Computed values

transition-state theory on HSE06-D3(BJ)//r²SCAN+rVV10 predicts that the reaction O-H* + HfCpCl3 → O-Hf(C5H5)Cl2* + HCl (HfCpCl3 = trichloro(cyclopentadienyl)hafnium) on native oxide of tungsten, modeled as amorphous WO$_{3}$ with 4.1 OH per nm² (cell footprint 1.46 nm², gas pressure set to 10 Pa) (remark: r2SCAN+rVV10 missed its lab check on sticking probabilities; a lower path may exist; one patch of a glass that a learned potential made) has a log₁₀ of the net reaction rate per surface site (s⁻¹) at 150 °C, side reactions ignored of 3.9, a log₁₀ of the net reaction rate per surface site (s⁻¹) at 250 °C, side reactions ignored of 3.4, a log₁₀ of the net reaction rate per surface site (s⁻¹) at 350 °C, side reactions ignored of 2.5 and a log₁₀ of the net reaction rate per surface site (s⁻¹) at 450 °C, side reactions ignored of 1.8. LAK + Boltzmann transport with a constant mean free path gives monoclinic TaNi$_{3}$ (r2SCAN-relaxed structure, a < b < c) (remark: not checked against measurements) a Δρ$_{⊥}$/ρ$_{0}$ (orbital, averaged over three axes, Bλ = 100 T·nm) of 1.1 %, a Δρ$_{⊥}$/ρ$_{0}$ (orbital, averaged over three axes, Bλ = 1000 T·nm) of 43 %, an ordinary (orbital) longitudinal magnetoresistance averaged over three axes at a field–mean-free-path product of 100 T nm of 0.60 % and an ordinary (orbital) longitudinal magnetoresistance averaged over three axes at a field–mean-free-path product of 1000 T nm of 18 %. LC-ωPBE-D3(BJ)/SMD//B3LYP-D4 predicts that the reaction of SiH$_{2}$(SiH$_{3}$)-SiH$_{3}$ with H$_{2}$O$_{2}$/HCl in water (Si-Si bond oxidation, silicon cluster model) (extra explicit H2O: 3, etchant: 1 M and preassociated, oxidation: single-step) (remark: this method missed its lab check; the change with temperature is unreliable) has a log10 k (Eyring, per bond, k in s⁻¹, 80 °C, 1 M preassociated etchant) of -13.0. binary-encounter-Bethe (BEB) theory on Hartree-Fock orbitals with an ωB97M-V threshold gives gaseous SH(OiPr) (name: hydrido(isopropoxo)sulfur) (remark: not checked against measurements) a total electron-impact ionization cross section at 70 eV of 12.9 Å², a total electron-impact ionization cross section at 100 eV of 12.6 Å², a total electron-impact ionization cross section at 200 eV of 10.1 Å², a total electron-impact ionization cross section at 500 eV of 5.94 Å² and a total electron-impact ionization cross section at 1000 eV of 3.60 Å². r²SCAN on r²SCAN+rVV10 geometries predicts that a Bi atom (bonded to 3 C) of gaseous triphenylbismuth (BiPh3) (isolated molecule) has a ground-state Bader charge of Bi of 0.97 e and a q$_{Bader}$(Bi) with the core hole (hole charge included) of 1.16 e. r²SCAN-D4//ωB97X-D3(BJ) predicts that the gas-phase electron-impact dissociative ionization e + Ni(PF$_{3}$)$_{3}$ → Ni(PF$_{3}$)$_{2}$⁺ + PF$_{3}$ + 2e (remark: not checked against measurements; the double hybrid and the other functionals disagree) has a thermochemical onset at 0 K of 9.62 eV. HSE06 on r²SCAN geometries predicts that the F-43m phase of InP with Be-for-In substitution at 6.25% of the In positions (doping level 1.2×10²¹ cm⁻³) (regular array of uncharged dopant atoms, r2SCAN+rVV10-optimized cell of the undoped host, spin-orbit effects omitted) (remark: this method missed its lab check) has a theoretical change in E$_{g}$ on adding as many holes to the undoped host in jellium of -0.009 eV, a blue shift of the absorption edge of the undoped host at the same hole concentration in jellium of 0.531 eV, an optical mass m$_{opt}$ with the acceptors replaced by host atoms and jellium at the same hole count of 0.523 mₑ and an unscreened Drude plasma frequency of the pure host with equivalent jellium-compensated hole doping of 1.80 eV. B2GP-PLYP-D3(BJ)//ωB97X-D3(BJ) predicts that the gas-phase dissociative electron attachment e⁻ + HOCH2CH2OH → HOCHCH2OH⁻ (as loosely held pieces) + H (parent molecule: ethylene glycol) (remark: not checked against measurements) has a thermochemical onset at 0 K of 1.22 eV. DFT-PBEsol predicts that Pca2₁ ZrO$_{2}$ with Y on 6.25% and Nb on 6.25% of the cation sites (zero stress, single Zr$_{28}$Y$_{2}$Nb$_{2}$O$_{64}$ SQS, homogeneous polarization switching via Pbcm, O ions crossing the cation planes) (remark: the same calculation in r2SCAN+rVV10 missed its lab check; real films switch at far lower fields) has an intrinsic coercive field from the maximum slope of the switching path, forward of 14.3 MV/cm and an E$_{c}$,int from the path's maximum slope, backward direction of 14.3 MV/cm. r²SCAN+rVV10 predicts that a surface Ti atom (bonded to 6 Si, and to 5 C of the adsorbate; 0.5 Å above the adsorbate-free surface's top heavy atom) beside intact adsorbed Pt(MeCp)Me3 on clean C54-TiSi$_{2}$(001) slab (coverage = 0.64/nm2) (remark: the thin slab distorts; the surface is metastable, as it has a lower form; partly dissociated, with a bond stretched by over 18%; at best metastable, as a reacted form is lower) has a smallest bonded Ti–Si distance of 2.67 angstrom, a length of the longest titanium–silicon bond of 2.89 angstrom, a minimum Ti–C bond distance to the adsorbed species of 2.42 angstrom and a largest Ti(surface)–C(adsorbate) bond distance of 2.52 angstrom. LC-ωPBE-D3(BJ)/SMD//B3LYP-D4 with no outer waters predicts that the aqueous conversion of [Pt(C3H2O4)(H2O)2] (square planar, singlet, ligand bound by 2 carboxyl O) to [Pt(C3H3O4)(OH)(H2O)2] (square planar, singlet, ligand bound by 1 carboxyl O, protonated at carboxyl O) (balanced by liquid water; ligand, in any protonation state: malonate) (remark: not checked against measurements; a structure keeps a stray imaginary mode) has a ΔG° at 25 °C of 35.2 kJ mol⁻¹. r²SCAN+rVV10 gives the etch step *Ru + *Br → RuBr(g) (the Ru is an adatom, and takes Br from the terrace) on Ru(0001) with its terrace covered by 1.0 Br per nm² (surface unit cell of 1.01 nm²) (remark: not checked against measurements; a structure isn't fully relaxed) a ΔE to the adsorbed final state, prior to desorption of 0.38 eV. transition-state theory on optB88-vdW//r²SCAN+rVV10 predicts that the reaction Ru(C6H6)(chd) → Ru(chd)* + C6H6* (and then C6H6 leaves to the gas; Ru(C6H6)(chd) = (benzene)(1,3-cyclohexadiene)ruthenium) on pristine TiN(100) (cell footprint 1.16 nm², gas pressure set to 10 Pa) (remark: r2SCAN+rVV10 missed its lab check on sticking probabilities; a higher saddle may lie on the way; the adsorbed molecule has a nearly broken bond) has a k$_{B}$ T² d ln k/dT for the reaction from the adsorbed state at 250 °C of 0.19 eV and a decadic logarithm of the rate coefficient in s⁻¹ for reaction out of the adsorbed state at 250 °C of 11.8. HSE06 ΔSCF on r²SCAN geometries gives a Zn atom (neighbours O at 1.88, 2.04, 2.18 and 2.21 Å; H at 1.93 Å; nearest metal Ga at 2.85 Å; 1.93 Å from the defect) at an O vacancy holding one H (charge +1; as H on metal; the missing O was bonded to 2 In and 2 Zn; nearest metals Zn at 2.0 Å, In at 2.2 Å, In at 2.2 Å, Zn at 2.5 Å and Zn at 3.5 Å) in amorphous mixed oxide of indium, gallium and zinc in the atomic proportions 2:1:1 (remark: not checked against measurements; a learned potential made the glass; without the cell's charged background, about 0.2 eV higher per unit of positive charge) a Zn 2p BE shift vs. mean Zn BE of the defect-free film of 0.55 eV. ωB97M(2)//PBE0-D3(BJ) gives the gas-phase reaction ZnH(OEt) → Zn + EtOH (remark: not checked against measurements) a heat of reaction at 298 K (ΔH, negative if exothermic) of 29.9 kJ mol⁻¹. DFT-PBEsol gives Al$_{0.75}$Sc$_{0.25}$N (wurtzite), Zr content 12.5% of cation sites, compensating cation vacancies 4.17% of cation sites (no applied stress, one SQS realization with cell contents Al$_{28}$Sc$_{12}$Zr$_{6}$N$_{48}$, uniformly poled (one domain)) (remark: not checked against measurements) a C$_{11}$ of 267 GPa, a C$_{12}$ of 156 GPa, a C$_{13}$ of 124 GPa, a C$_{33}$ of 172 GPa and a C$_{44}$ of 104 GPa. r²SCAN+rVV10 predicts that SrTiO$_{3}$ perovskite ((001) film at +1% biaxial strain, space group Ima2, pseudocubic axes a ≤ b) (remark: not checked against measurements; omits the quantum motion that keeps real SrTiO3 non-polar) has an avg. Ti polar shift ∥ a of 0.082 angstrom, an avg. Ti polar shift ∥ b of 0.082 angstrom and an average c-axis polar displacement of titanium atoms of 0.000 angstrom. DFT-r2SCAN predicts that a Zn atom (bonded to 4 O; 3.61 Å from the defect) at interstitial H (charge -1; as H on metal; nearest metals Zn at 1.7 Å, Zn at 1.9 Å, Zn at 2.1 Å, Ga at 2.7 Å and Zn at 2.7 Å) in underdense amorphous InGaZnO$_{4}$ of density 5.53 g/cm³ (remark: not checked against measurements; a learned potential made the glass; usually not the lowest form at this charge; without the cell's charged background, about 0.2 eV higher per unit of positive charge; with the core hole its sign may differ) has an initial-state Zn 1s core-level shift (CLS) from the mean Zn binding energy in the defect-free film of -0.73 eV and an initial-state ΔBE(Zn 1s) vs. the same atom without the defect of -0.19 eV. DFT-PBEsol predicts that the band of the antisymmetric N-H stretch of weakly hydrogen-bonded NH2 bonded to Al and Hf (one mode per cell) at the reacting site after the step N-H* + Hf(NEtMe)4 → N-Hf(NEtMe)3* + HNEtMe on AlN(10$\bar{1}$0) passivated with one NH$_{2}$ group on every outermost Al and one H atom on every outermost N (0.9 nm² supercell) (remark: not checked against measurements; the product may have lower forms; rough, from few k-points) has an in-plane IR intensity per cell (x + y) of 110 km/mol. B2GP-PLYP-D3(BJ)//ωB97X-D3(BJ) gives gaseous RuMe(CO) (name: carbonyl(methyl)ruthenium) (remark: not checked against measurements; a ground state's spin is unsure) an adiabatic electron affinity EA_ad of 1.22 eV and an anion VDE of 2.10 eV. DFT (LDA) gives perovskite SrHfO$_{3}$ with 1 V_Sr + 1 V_O per 8 f.u. (lowest-energy configuration found, zero stress, space group Pm, pseudocubic axes with a ≤ b ≤ c) (remark: the same calculation in PBEsol on the r2SCAN+rVV10 structure missed its lab check) an electronic dielectric constant along a of 4.33, a bb component of the electronic dielectric tensor of 4.37 and an electronic (ion-clamped) permittivity along c of 4.23. r²SCAN-D4//ωB97X-D3(BJ) gives gaseous Zr(MeCp) (name: (methylcyclopentadienyl)zirconium) (remark: not checked against measurements) an anion VDE of 0.63 eV. scalar-relativistic MP2 gives a two-atom system of uncharged V and Zn in free space (lowest electronic state found, head-on collision, vs. center-of-mass energy) (remark: not checked against measurements) a closest-approach distance at 1 eV of 2.024 angstrom, a closest-approach distance at 3 eV of 1.799 angstrom, a closest-approach distance at 10 eV of 1.509 angstrom, a closest-approach distance at 30 eV of 1.243 angstrom, a closest-approach distance at 100 eV of 0.967 angstrom and a closest-approach distance at 300 eV of 0.731 angstrom. DFT (LDA) gives Y,Sc-codoped polar orthorhombic (Pca2_1) ZrO$_{2}$ with Y on 3.12% and Sc on 3.12% of the cation sites and compensating vacancies on 1.56% of the O sites (0 GPa, Zr$_{30}$YScO$_{63}$ quasirandom supercell, single configuration) (remark: not checked against measurements) a lattice constant a of 5.211 angstrom, a unit-cell edge b of 5.026 angstrom and a lattice constant c of 5.052 angstrom.